First-principles data

We ran rMS-RPBEl on the (100) facet of W2IrRh (I4/mmm) (film 3.9 angstroms in thickness) and found that its D(E) averaged from about 0.2 eV below to about 0.2 eV above EF is 0.898 states/eV per atom.
When the (101) facet of Sr3Au2Sn (P4/mmm) (film 14.4 angstroms in thickness) is calculated with PBEsol (remark: doubtful), the D(E) averaged from about 0.2 eV below to about 0.2 eV above EF is 0.594 states/eV per atom.